First-principles data

Si (Fd-3m), ordered alloy with B on 1 of 8 Si sites, neutral Si7B cell of symmetry P-43m by DFT-r2SCAN (remark: good to about 1 Å³) -> volume change per B atom (from the pure host) -17.1 Å³